First-principles data

With HSE06 ΔSCF on r2SCAN+rVV10 geometries, we obtain for a surface Zn atom (bonded to O and F, and to C of the adsorbate; 0.1 Å below the adsorbate-free surface's top heavy atom) beside reacted InMe3 (split into C2H6In (on F and O) and CH3 (on Zn)) on fluorinated wurtzite ZnO(10-10) with 11.9 F per nm² (areal coverage of 0.75 per square nanometer) (remark: its lab check passed, but had no case like this; the surface is metastable, as it has a lower form; its calibration, in a metal, may not carry over; other products may be lower) a core-level Zn 2p3/2 binding energy (from the vacuum level of the adsorbate-free surface, calibrated to one measured line) of 1028.70 eV.
With r2SCAN, we obtain for Zn2SnO4 (P4122) with 12.5% of the Zn sites occupied by Ti (3.1×10²¹ cm⁻³) (periodically repeated neutral dopants, site with 6 O neighbors, r2SCAN lattice constants of the pristine host, no SOC) (remark: not checked against measurements; the valence band edge is ill-defined) a mean energy of the lowest majority-spin Ti d level in the conduction band (above the valence band edge) of 2.89 eV, a bottom of the lowest majority-spin Ti d level in the conduction band (above the valence band edge) of 2.69 eV, a top of the lowest majority-spin Ti d level in the conduction band (above the valence band edge) of 3.06 eV, a filling of the lowest majority-spin Ti d level in the conduction band of 100 % and a share on Ti of the lowest majority-spin Ti d level in the conduction band of 82 %.
With LC-ωPBE-D3(BJ)/SMD//B3LYP-D4, we obtain for the transformation of W(O)2(OH)(NHW(O)2(OH)) into W(O)2(OH)(NH2) and W(O)2F(OH) by reaction with HF under aqueous conditions (undissociated species, c = 1 mol/L, pure H2O as implicit solvent only) (remark: checked against only a few measurements; the continuum hydrates HF too weakly) a Gibbs energy of reaction at 25 °C of -65.6 kJ/mol.
With r2SCAN+rVV10, we obtain for a loss peak (mostly the O-C stretch of CH3 bonded to O; the lower in wavenumber of 2 such) in the infrared difference spectrum (after less before, reacting groups only, field normal to the surface, 20 cm-1 line width) of the step O-H* + O-Hf(OMe)3* → (O)2Hf(OMe)2* + MeOH (earlier: Hf(OMe)4 monomer binds at O-H and loses OMe as MeOH) on SiO2 (amorphous, surface OH: 4.1 nm⁻²) (cell area 1.5 nm²) (remark: such values missed their lab check in r2SCAN+rVV10; one small patch, and a learned potential made the glass; the product may have lower forms) a harmonic wavenumber of 1037 cm-1.
With HSE06, we obtain for O(As)-Sn(Ga) in zinc-blende GaAs (charge +1, spin 1/2, about C3v symmetry, nucleus: As with 4 Ga at 2.45 to 2.46 Å, 6.26 Å from the atom with the most spin, mean of 3 alike) (remark: this charge is never the stable one) a quadrupole coupling eQVzz/h of ⁷⁵As of 7.52 MHz, a field-gradient asymmetry η of 0.25, a net spin on the atom (in its Voronoi cell) of 0.021 electrons, a net s spin on the atom (in its PAW sphere) of 0.001 electrons and a net p spin on the atom (in its PAW sphere) of 0.011 electrons.
With PBEsol, we obtain for C(S)-C(S) in tungstenite (WS2) (P6_3/mmc) (2H polytype, at the measured lattice, charge 0, D3h symmetry, local vibrational mode: the 3rd highest of 5, shared by the defect's C and C, 2-fold degenerate) a harmonic wavenumber of 666 cm-1.
With optB86b-vdW on r2SCAN geometries, we obtain for zinc diffusion via vacancies in intermetallic Ru2Al3 (I4/mmm) (occupying the Ru lattice site, associated with a missing Ru atom) (remark: not checked against measurements; an upper bound; activation energies built on it missed their lab check) a migration barrier (within the (001) plane) of 3.18 eV, a upper bound on the migration barrier (in all three dimensions) of 6.18 eV and a top of the highest hop in which the guest moves (above the lowest guest-vacancy pair) of 2.08 eV.
Calculations on the reaction Sn* + 4 F* + Zn(C2H5)2(g) → Sn vacancy + SnF3(C2H5)(g) + ZnF(C2H5)(g) at a top Sn atom (originally bonded to 5 O and 1 F) on fluorinated rutile SnO2(110), with 9.3 F per nm² (1.29 nm² cell) with rev-vdW-DF2//r2SCAN+rVV10 (remark: r2SCAN+rVV10 missed its lab check on which materials etch; sensitive to the slab's thickness) yield an overall reaction energy per atom removed of 3.61 eV.
Calculations on an O atom (bonded to 3 In and 1 Zn; 3.47 Å from the defect) at an O vacancy (charge +2; the missing O was bonded to 2 In and 1 Ga; nearest metals In at 2.0 Å, In at 2.3 Å, Ga at 2.5 Å, In at 3.1 Å and In at 3.4 Å) in amorphous multicomponent oxide with In, Ga and Zn cations in a mole ratio of 2:1:1 with LAK on r2SCAN geometries (remark: such values missed their lab check; a learned potential made the glass; includes a lasting rearrangement of the glass) yield a quadrupole coupling C_Q of ¹⁷O of -2.77 MHz.
With LAK on r2SCAN geometries, we obtain for an O atom (bonded to 3 In and 1 Ga at 2.03 to 2.21 Å) in amorphous In-Ga oxide (In:Ga = 2:1) (defect-free, quenched sample 5) (remark: such values missed their lab check; a learned potential made the glass) a quadrupole coupling C_Q of ¹⁷O of -1.69 MHz.
With BEEF-vdW on rev-vdW-DF2 geometries, we obtain for an ordered monolayer of the amine C8H19N (R-NH2 → RNH2*, R = octyl) on bare RuAl(110) surface (coverage 5.32 molecules nm⁻², 2 per surface cell) (remark: not checked against measurements; r2SCAN+rVV10's magnetism here may be an artefact) a reaction energy per molecule (from the uncoated surface and the gas, negative if favourable) of -1.06 eV and a work function of the uncoated surface of 4.91 eV.
Calculations on C(N)-V(N) in wurtzite AlN (P6_3mc) (charge 0, Cs symmetry, atom: the defect's C, with 4 Al as neighbours) with r2SCAN yield a single-atom (Einstein) wavenumber (stiffest axis, with all other atoms held) of 809 cm-1, a single-atom (Einstein) wavenumber (middle axis, with all other atoms held) of 776 cm-1 and a single-atom (Einstein) wavenumber (softest axis, with all other atoms held) of 659 cm-1.
Calculations on m-phase ZrO2 (P21/c) containing strontium at 6.25% and tungsten at 6.25% of all cations (fully relaxed, single Zr28Sr2W2O64 SQS) with PBEsol (remark: not checked against measurements) yield a mean optical permittivity of 5.39.
Calculations on the aqueous cleavage of the Ti-N bond of Ti(OH)3-NHTi(OH)3 (a cluster model of the oxidised surface of a nitride of Ti) by acetic acid (explicit solvation by 3 further H2O, 1 mol dm⁻³ etchant, mechanism in which the metal first coordinates the new ligand) with ωB97M-V/SMD//B3LYP-D4 (remark: this method missed its lab check; no saddle was found, so a constrained structure stands in for it; includes the metal's uptake of water; the metal may hold too few waters; forms with a further bridge, which can be much lower, were left out) yield an electronic energy of the second transition state relative to the separated reactants (Ti-N breaks) of -99.6 kJ/mol.
With r2SCAN on r2SCAN+rVV10 geometries, we obtain for the adsorbed product of the step SiCl4 → SiCl3* + Cl* on clean (111) surface of platinum (areal coverage of 0.94 per square nanometer) (remark: the program warned about the relaxation's electronic state; the product may have lower forms) a work function with the adsorbate of 5.76 eV.
With TASK on r2SCAN geometries, we obtain for In2O3 (Ia-3) with Se on 3.12% of the In sites (9.5×10²⁰ cm⁻³) (periodic array of neutral dopants, site beside 6 O, at the undoped r2SCAN lattice, site symmetry 1, no spin-orbit coupling) (remark: not checked against measurements; another form is close in energy, and other methods may prefer it) a Fermi level above the conduction band edge (undoped host with as many electrons in jellium) of 1.119 eV.